Ga2Pt3Sr (P6/mmm, no. 191) / DFT-r2SCAN / formation energy: -0.9 eV/atom
YGeTe (P4/nmm) / DFT-PBEsol (remark: without LO-TO splitting) / highest zone-center phonon: 181 cm-1
Ir2FeTa (I-4m2, no. 119) / DFT-r2SCAN (remark: not the ground state; doubtful) / magnetic moment: 0.8 μB/atom
BSeCl (Amm2), -1% uniaxial strain along [010] / r2SCAN+D3(BJ) (remark: without LO-TO splitting) / highest zone-center phonon: 989 cm-1